Computed values

* TlSc2PuO8 (space group Cmmm): r2SCAN c-axis hole mass mh,c 1.0 mₑ, b-axis hole mass mh,b 1.2 mₑ, hole effective mass along the a axis 2.2 mₑ
* CdC2H3PO3·H2O (space group Pmn2_1): r²SCAN+rVV10 electron effective mass m* (in-plane) 0.97 mₑ, electron effective mass for density of states calculations 2.1 mₑ, effective conduction band density of states (300 K) 7.8e+19 cm⁻³, splitting between the lowest and second-lowest conduction bands 0.00 eV, effective mass of holes 3.2 mₑ, in-plane mh* 2.2 mₑ